(100)-oriented SnNbY surface (#129), t_film = 8.3 Å
functional: HISS
work function: 3.8 eV

AlNi4Ta2Ge5 (#139)
functional: hybrid DFT (HSE06)
energy of formation: -0.1 eV/atom

AlNi2V (#123), point defect Cu_{Ni}, 1/16 substitution
functional: hybrid DFT (HSE06)
substitution energy: 0.8 eV

Nb8Ni3Pt (I4mm)
functional: vdW-DF3-opt2
density of states within about 0.4 eV of the Fermi level: 0.885 states/eV per atom
energy of mixing from Nb2Pt and Nb2Ni in the P4/nmm structure: -1.203 meV/atom